Simulation summary

Formula; System; Method; Remark; Result
pristine Ru(0001); "reaction Ru(dmbd)(CO)3 → Ru(dmbd)(CO)2* + CO* (Ru(dmbd)(CO)3 = tricarbonyl(2,3-dimethylbutadiene)ruthenium) at a full inhibitor layer of pyridine (bound by pyridine → pyridine*; 2.5 per nm²), lateral cell area: 1.57 nm²"; optB88-vdW//r2SCAN+rVV10; "not checked against measurements; other bonds change too; the inhibitors move aside, over an unknown barrier"; energy change of reaction from isolated reactants to adsorbed products -2.48 eV
CH3CH2CH2CH2(a) → CH3CH2CH2CH(a) + H(a) on the Rh(211) facet; -; optB88-vdW//rev-vdW-DF2; not checked against measurements; reaction energy relative to isolated adsorbed species, without coadsorbate interactions -0.18 eV
bare bixbyite In2O3(111); reaction In* + 3 HCl(g) + PEt3(g) → In vacancy holding 3 H + InCl3(PEt3)(g) at a top In atom (originally bonded to 5 O), 1.78 nm² cell; r2SCAN+rVV10; "not checked against measurements; the last uptake includes an O atom's return to its site"; overall reaction energy per atom removed -3.06 eV
rhombohedral InGaZnO4 (R3m) with Sn substituting for 25% of the Zn (3.1×10²¹ dopants per cm³); crystal with separate Ga and Zn layers, neutral dopants in a periodic supercell, undoped r2SCAN lattice parameters, without SOC; r2SCAN; not checked against measurements; "valence-band shift ΔE_v relative to the undoped crystal, aligned at the host cores -0.390 eV; VBM spectral weight 67 %; Sn character at the top of the valence band 0.4 %"